DFT results

## CH2F2 on fluorinated alpha-Al2O3(0001) with 15.3 bridge-bonded F per nm², not dissociated, surface concentration 0.73E14 cm-2
ωB97M-V//r²SCAN+rVV10 results
remark: not checked against measurements
adsorption energy (negative if bound): -0.20 eV

## Hf(OiPr)4 adsorbed on Si(100)-(2×1), with one OH and one H on each dimer, and every OH on the same side of the row, not dissociated, surface concentration 0.42E14 cm-2
r²SCAN+rVV10 in VASP results
remark: not checked against measurements; counts from the monomer, though the vapour can be largely dimers
adsorption energy (negative if bound): -1.50 eV

## N2H4 on acac-precovered Ru(0001) (2.5 acac/nm²), 1.59 nm² cell, acac: acetylacetonate
RPBE//rev-vdW-DF2 results
remark: the same calculation in rev-vdW-DF2 missed its lab check on clean surfaces
adsorption energy (negative if bound): -0.94 eV

## Al(CH3)Cl2 adsorbed on Al-terminated γ-TiAl(110)
rev-vdW-DF2 results
remark: this method missed its lab check
adsorption energy (negative if bound): -1.73 eV
formation energy (against Al(s), CH4(g), HCl(g) and H2(g)): -3.26 eV

## N(CH3)3 adsorbed on Ir(111)
optB88-vdW//rev-vdW-DF2 results
remark: the same calculation in rev-vdW-DF2 missed its lab check
adsorption energy (negative if bound): -1.47 eV
formation energy (against CH4(g), NH3(g) and H2(g)): 1.14 eV

## CF2 on a clean germanium (100) surface, p(2×2) reconstruction with asymmetric (buckled) dimers, not dissociated, surface concentration 0.78E14 cm-2
ωB97M-V//r²SCAN+rVV10 results
remark: the same calculation in r2SCAN+rVV10 missed its lab check
adsorption energy (negative if bound): -1.52 eV

## SiMe3(OMe) adsorbed on amorphous SiO2 with 4.1 OH per nm², not dissociated, surface concentration 0.69E14 cm-2
ωB97M-V//r²SCAN+rVV10 results
remark: the same calculation in r2SCAN+rVV10 missed its lab check; one small patch, and a learned potential made the glass; the surface is metastable, as it has a lower form
adsorption energy (negative if bound): -1.09 eV

## MoF4 adsorbed on Mo/Si-terminated tetragonal MoSi2(110)
optB88-vdW//rev-vdW-DF2 results
remark: the same calculation in rev-vdW-DF2 missed its lab check
adsorption energy (negative if bound): -4.06 eV
formation energy (against Mo(s), HF(g) and H2(g)): -4.09 eV

## adsorbed SF4 on the NH-terminated TiN(111) surface, with NH groups occupying all of the next N positions, not dissociated, surface concentration 1.08E14 cm-2
rev-vdW-DF2 results
remark: not checked against measurements; an idealized termination
adsorption energy (negative if bound): -0.38 eV

## SiO(ads) on Si-terminated WSi2(112), tetragonal phase
r²SCAN+rVV10//rev-vdW-DF2 results
remark: the same calculation in rev-vdW-DF2 missed its lab check
adsorption energy (negative if bound): -2.81 eV
formation energy (against H2O(g), SiH4(g) and H2(g)): -1.06 eV

## CH3 on F/Mo(110) at an F precoverage of 10.7 atoms/nm², simulation cell of 1.12 nm² in the surface plane
optB88-vdW//rev-vdW-DF2 results
remark: the same calculation in rev-vdW-DF2 missed its lab check on clean surfaces; the layer has a lower arrangement that the search missed
adsorption energy (negative if bound): -2.26 eV
change in adsorption energy from the clean surface (positive if weaker): 0.31 eV

## thiophene adsorbed on amorphous HfO2 with 6.7 OH per nm², not dissociated, surface concentration 0.84E14 cm-2
HSE06-D3//r²SCAN+rVV10 results
remark: not checked against measurements; one small patch, and a learned potential made the glass
adsorption energy (negative if bound): -0.97 eV